Calculated properties

rev-vdW-DF2 predicts that MoO2Br2 adsorbed on Si-terminated Mo3Si(110) precovered with 7.4 Br per nm² (1.35 nm² cell) has a r$_{max}$(Mo–Br), adsorbate-internal bonds of 2.41 Å and an internal Mo-O bond length of the adsorbate of 1.69 Å.